DFT results

Crystal	Space group	Case	Functional	Modulus of rigidity [GPa]	Young's modulus E [GPa]
F1 N1 Re1	#29	nonmagnetic calculation	r2SCAN	84	220
N1 Si1 V3	#63	-	r2SCAN	119	307
Be1 Si1 Zr1	#187	-	r2SCAN	122.7	286
Ni2 Sc7 Te2	#44	nonmagnetic calculation	r2SCAN	39.4	101
Ge1 Mn1 Ni2	#51	-	r2SCAN	59	158
B4 Gd1 Ta1	#191	-	r2SCAN	219	498
CoPS	P213	-	PBE	127	299
AgInTe2	I-42d	-	r2SCAN+rVV10	14	37